First-principles data

transition-state theory on r²SCAN+rVV10 run on amorphous GeO2, reaction Ge-O + HF → Ge-F + H-O of one molecule with one Ge-O bond, at one 1.76 Å bond picked as typical, with the attacked Ge bonded to O at 1.74, O at 1.76, O at 1.76 and O at 1.77 Å, and the leaving O to 2 Ge at an angle of 126° to the bond (remark: not checked against measurements; a learned potential made the glass; may be several orders of magnitude too high; the attacked bond doesn't fully break; no tunnelling or back reaction) finished: log10 of the rate constant in s⁻¹ (once the molecule is beside the bond, 25 °C) = -0.7, log10 of the rate per bond in s⁻¹ (in equilibrium with the gas at 1 bar, 25 °C) = -0.8
r²SCAN+rVV10 with PBEsol's Born charges and ε∞ run on Al-doped rutile TiO2 with 2 Al replacing Ti and 1 O vacancy per 16 formula units, lowest arrangement found, (101) film strained 50% of the way to the lattice of RuO2, space group P1, the ideal rutile cell's axes, single domain at 0 K and fixed strain (remark: this method missed its lab check; the rutile cell can't hold a distortion that may lower it; a very soft mode makes the permittivity uncertain normal to the film; for one orientation of the dopants; the cell is polar, so this may be a frozen ferroelectric's response; undoped rutile TiO2 comes out much too soft) finished: mean static permittivity = 233, static permittivity normal to the film = 412, static permittivity along a = 88.1, static permittivity along b = 81.6, static permittivity along c = 530
scalar-relativistic PBE0 run on an isolated pair of neutral Se and Ir atoms, lowest electronic state found, head-on collision, by centre-of-mass energy (remark: not checked against measurements; lacks spin-orbit coupling, which matters here) finished: distance of closest approach (at 1 eV) = 1.737 Å, distance of closest approach (at 3 eV) = 1.682 Å, distance of closest approach (at 10 eV) = 1.558 Å, distance of closest approach (at 30 eV) = 1.384 Å, distance of closest approach (at 100 eV) = 1.150 Å
rev-vdW-DF2 run on single bromine solute atom on a substitutional site 4.4 Å below the (10-11) surface of ruthenium finished: height of Br above the clean surface's top atoms = -4.40 Å, displacement of Br from the lattice site = 0.18 Å, distance from Br to the nearest Ru = 2.57 Å, Bader charge of Br = -0.20 e, largest displacement of a host atom = 0.14 Å
r2SCAN run on interstitial B segregated to the Al3Sc(111)/WC-structured TaN(0001) interface with Ta termination of the TaN, A = 0.87 nm² per solute, coincidence lattice of 1:4 surface meshes, azimuthal rotation 0°, TaN strained by -1.6% and -1.6% (remark: not checked against measurements; an idealized interface, with no sites tried inside the TaN) finished: segregation energy from an interstitial site in bulk Al3Sc (negative if bound) (most stable site) = -0.92 eV
LAK ΔSCF on r²SCAN geometries run on amorphous In-Ga-Zn oxide (In:Ga:Zn = 1:1:4), Ga atom (neighbours O at 1.80, 1.80, 1.82 and 1.92 Å; nearest metal Zn at 2.91 Å; 2.46 Å from the defect) at interstitial H (charge +1; as a hydroxyl; nearest metals Ga at 2.5 Å, Zn at 2.5 Å, Zn at 2.5 Å, Zn at 2.6 Å and Zn at 2.9 Å) (remark: not checked against measurements; a learned potential made the glass; without the cell's charged background, about 0.2 eV higher per unit of positive charge) finished: core-level Ga 2p binding-energy shift (relative to its element's mean in the defect-free film) = 0.10 eV
RPBE on r²SCAN+rVV10 geometries run on single Ti atom on freestanding pristine hexagonal bilayer SiO2 (remark: the same calculation in r2SCAN+rVV10 missed its lab check) finished: binding energy (at its deepest site, against the free atom, positive if bound) = -0.05 eV, energy relative to the free atom (at the transition state for passing through) = 0.97 eV
LDA run on Zn/Hf co-doped rocksalt AlN with 4.17% Zn and 4.17% Hf on the cation sites, no applied stress, one SQS realization with cell contents Al44Zn2Hf2N48 (remark: the same calculation in r2SCAN+rVV10 missed its lab check) finished: energy relative to the wurtzite phase = 207.7 meV per formula unit
TASK on r²SCAN geometries run on F-43m SiGe with [Al_Ge] = 1.5×10²¹ cm⁻³ (6.25% of Ge sites), neutral dopants arranged periodically in an ordered alloy, fixed undoped r2SCAN cell, without spin-orbit interaction (remark: not checked against measurements) finished: Fermi level below the valence band edge (undoped host with as many holes in jellium) = 0.499 eV
harmonic transition-state theory on r²SCAN+rVV10//rev-vdW-DF2 run on the reaction COH* → OH* + C* on Al-terminated Al3Ti(110) (remark: the same calculation in rev-vdW-DF2 missed its lab check on barriers; a lower minimum than the products' lies just after the saddle) finished: log10 of the backward rate constant in s⁻¹ (300 °C, per site at unit coverages) = -3.0
r²SCAN-D4//ωB97X-D3(BJ) run on gas-phase ion-pair formation e⁻ + ZnHPh → ZnPh⁺ + H⁻ + e⁻ (remark: not checked against measurements) finished: thermochemical threshold energy at 0 K = 9.78 eV
r²SCAN+rVV10 run on polar orthorhombic (Pca21) ZrO2 with Ti on 6.25% of the cation sites, (111) film at +2% biaxial strain, one quasi-random Zr30Ti2O64 cell finished: mean Born effective charge of Ti = 5.34 e, mean Born effective charge of Zr = 5.40 e, mean Born effective charge of O = -2.70 e
a collision-limit estimate on r²SCAN-D4//PBE0-D3(BJ) run on gas-phase reaction MoEt5 → MoEt4 + Et (remark: not checked against measurements) finished: log10 of an upper bound on the high-pressure rate constant in s⁻¹ (200 °C) = 10.2, log10 of an upper bound on the high-pressure rate constant in s⁻¹ (300 °C) = 12.1
rev-vdW-DF2 run on Ir(C2H4)Cp adsorbed on Ir(211) finished: net Bader charge on the adsorbate = 0.03 e, work function change on adsorption (one adsorbate per 1.09 nm²) = -1.17 eV, highest harmonic wavenumber of the adsorbate = 3108 cm-1
ωB97M-V//PBE0-D3(BJ) run on gas-phase reaction ZnMe(OtBu) → ZnMe(OH) + Me2C=CH2 (remark: not checked against measurements) finished: activation enthalpy at 298 K (one step) = 252.6 kJ/mol, Gibbs energy of activation at 298 K and 1 bar (one step) = 250 kJ/mol, Gibbs energy of activation at 500 K and 1 bar (one step) = 248 kJ/mol, Gibbs energy of activation at 700 K and 1 bar (one step) = 246 kJ/mol
transition-state theory on optB88-vdW//r²SCAN+rVV10 run on methylated amorphous SiO2 with 2.8 × 10¹⁴ Si-CH3/cm² and 1.4 × 10¹⁴ OH/cm² (SiOCH model), reaction O-H* + Ru(acac)2(CO)2 → O-Ru(acac)(CO)2* + Hacac (Ru(acac)2(CO)2 = bis(acetylacetonato)dicarbonylruthenium) at a full inhibitor layer of (dimethylamino)trimethylsilane (bound by SiMe3(NMe2) + H* → SiC3H9* + C2H7N; 0.7 per nm²), supercell area 1.45 nm², p_gas = 10 Pa (remark: not checked against measurements; from a constrained structure, not a true saddle; one patch of a glass that a learned potential made; the slab may have a lower form; the top may be a constrained point on the way into the layer; with estimated vibrations) finished: Arrhenius activation energy of the reaction from the adsorbed state (250 °C) = 2.22 eV, log10 of the rate constant of the reaction from the adsorbed state in s⁻¹ (250 °C) = -9.7, log10 of the reverse rate constant in s⁻¹ (250 °C) = 3.8, log10 of the reaction probability per collision (250 °C) = -16.9
harmonic transition-state theory on optB88-vdW//rev-vdW-DF2 run on reaction Mo((CH3)3CN)2(NH3)* → Mo((CH3)3CN)(NH3)* + (CH3)3CN* on Mo/N-terminated β-Mo2N(001) (remark: the same calculation in rev-vdW-DF2 missed its lab check on barriers; the program warned about an electronic state) finished: log10 of the forward rate constant in s⁻¹ (200 °C) = -2.3, log10 of the forward rate constant in s⁻¹ (300 °C) = 0.3, log10 of the forward rate constant in s⁻¹ (400 °C) = 2.0, log10 of the backward rate constant in s⁻¹ (300 °C, per site at unit coverages) = 5.2
r²SCAN+rVV10 run on (0001)-oriented 4H-SiC with an otherwise H-saturated surface, reaction SiH3* + H* → SiH2* + H2(g) (elimination from an adsorbed fragment; the group's H leaves with the other site's H, and its Si atom bonds to that site) at two neighbouring top atoms (Si-SiH3 and Si-H), periodic cell with a 0.98 nm² cross section finished: length of the new Si-Si bond in the product = 2.45 Å
RPBE on r²SCAN+rVV10 geometries run on a shorted capacitor of wurtzite Al0.67Sc0.33N (0001) between Al(111) electrodes, 8 cation planes thick, ordered alloy with zigzag chains of the rarer cation, fcc Al strained to fit the film, abrupt single-domain model, with 1/3 N removed for each outermost cation at its top interface, polarized toward the top interface (remark: not checked against measurements; an electrode reconstructed; an electrode reconstructed in the reference capacitor) finished: shift of the top interface's electron barrier from the stoichiometric interface's = -0.57 eV
PBEsol run on wurtzite GaN with 8.33% Ca and 8.33% Hf on the cation sublattice, no applied stress, one SQS realization with cell contents Ga40Ca4Hf4N48 (remark: not checked against measurements) finished: electromechanical coupling kt² = 3.6 %
r2SCAN run on an O vacancy near the interface of orthorhombic Hf0.5Zr0.5O2(100) on amorphous SiO2, 0.3 Å into the orthorhombic Hf0.5Zr0.5O2 from interface 2, at a site bonded to 1 Hf + 1 Si + 1 Zr, Fermi level at the VBM of orthorhombic Hf0.5Zr0.5O2, against O2 molecules (remark: one site in one model; the defect moves or rebonds away from this site; not checked against measurements) finished: formation energy (charge +2) = -0.26 eV, formation energy (charge +1) = 3.40 eV
optB88-vdW//rev-vdW-DF2 run on ScCp2Cl* + Al(CH3)2* → ScCp2* + Al(CH3)2Cl* on the Al/Sc-terminated Al3Sc(111) surface (remark: the same calculation in rev-vdW-DF2 missed its lab check; the saddle is only one stage's, and another may be higher; DFT didn't follow the whole path) finished: activation barrier from the separately adsorbed reactants = 0.50 eV
scalar-relativistic r²SCAN run on isolated neutral H–Pb atom pair, state: lowest found, ratio: interaction energy / unscreened nuclear repulsion energy (remark: not checked against measurements; lacks spin-orbit coupling, which matters here) finished: screening function (1 Å apart) = 0.00944, screening function (1.1 Å apart) = 0.00572, screening function (1.2 Å apart) = 0.00289, screening function (1.3 Å apart) = 0.000761, screening function (1.4 Å apart) = -0.000832, screening function (1.5 Å apart) = -0.00200
PBEsol on HSE06 geometries run on diamond cubic Si (space group Fd-3m), Ag on Si's site next to interstitial H, charge -1, spin 1/2, about Cs symmetry, nucleus: Si with 4 Si at 2.36 to 2.37 Å, 3.84 Å from the atom with the most spin, mean of 2 alike (remark: not fully relaxed) finished: net spin on the atom (in its Voronoi cell) = 0.032 electrons
harmonic transition-state theory on r²SCAN+rVV10//rev-vdW-DF2 run on H-transfer step from adsorbed RhHCl₂ to the Rh(111) surface, RhHCl₂* → RhCl₂* + H* (remark: the same calculation in rev-vdW-DF2 missed its lab check on barriers; the slab's lower magnetic state isn't used) finished: log10 of the forward rate constant in s⁻¹ (200 °C) = 12.9, log10 of the forward rate constant in s⁻¹ (300 °C) = 13.0, log10 of the forward rate constant in s⁻¹ (400 °C) = 13.0, log10 of the backward rate constant in s⁻¹ (300 °C, per site at unit coverages) = 12.0
optB88-vdW//rev-vdW-DF2 run on *CH2CCHC → *CHCCHC + *H on the Al/Ir-terminated IrAl(110) facet (remark: not checked against measurements) finished: reaction energy (each species adsorbed separately) = -0.10 eV
harmonic transition-state theory on rev-vdW-DF2 run on reaction Mo((CH3)3CN)2Cl2* + SiH3* → Mo((CH3)3CN)2Cl* + SiH3Cl* on Mo(110) (remark: this method missed its lab check on barriers; only an estimate, as no saddle converged) finished: log10 of the forward rate constant in s⁻¹ (200 °C, per site at unit coverages) = 3.9, log10 of the forward rate constant in s⁻¹ (300 °C, per site at unit coverages) = 5.3, log10 of the forward rate constant in s⁻¹ (400 °C, per site at unit coverages) = 6.3, log10 of the backward rate constant in s⁻¹ (300 °C, per site at unit coverages) = 12.2
r²SCAN+rVV10 run on a 3-atom Ru cluster on monolayer h-BN, lowest heaped or upright form finished: shortest Ru-Ru distance within the cluster = 2.33 Å, shortest distance to a surface N atom = 2.26 Å, net Bader charge on the cluster = 0.22 e, net Hirshfeld spin moment on the cluster = 6.0 μB, adhesion energy against the free cluster frozen in this shape (positive if bound) = 1.36 eV
r2SCAN run on corundum (aluminium oxide), pair made of a H interstitial and a Cl dopant on an O site, charge 0, C1 symmetry, local vibrational mode: the 3rd highest of 3, a bend or wag of H across its bonds to Al and Al finished: harmonic wavenumber = 1324 cm-1, harmonic wavenumber (80-site cell, one k-point) = 1339 cm-1, harmonic wavenumber (D in place of the defect's H) = 975 cm-1
HSE06 run on tetragonal barium titanium oxide, Ni dopant on a Ba site (remark: the perfect host is probably unstable at 0 K; this method missed its lab check) finished: highest stable charge = 1 e, lowest stable charge = -1 e
one-shot HSE06 on r²SCAN+rVV10 orbitals and geometries run on free-standing (001) slab of tetragonal (P42/nmc) HfO2 with 6 cation layers, both surfaces with 1 × (2 F in place of one O) per 25 Å² cell each, indexed to a 3.6 Å × 3.6 Å × 5.2 Å cell (remark: not checked against measurements; the film left that phase as it relaxed, and what it became depends on the search; the k-mesh can miss a band edge) finished: ionisation energy (mean of both faces) = 9.07 eV, electron affinity (mean of both faces) = 2.80 eV, computed band gap (counting any surface states) = 6.3 eV
r²SCAN with HSE06 band edges run on orthorhombic lead zirconium oxide, Mg dopant on a Pb site, Wyckoff site 4g, coordinated by 4 O atoms, average bond length 2.50 Å (remark: may be too deep) finished: zero phonon line (hole capture at charge -2) = 3.20 eV, relaxation energy (hole capture at charge -2) = 0.71 eV, mean phonon energy (hole capture at charge -2) = 46 meV, classical barrier to nonradiative capture (hole capture at charge -2) = 2.17 eV, emission width at 300 K (hole capture at charge -2) = 0.51 eV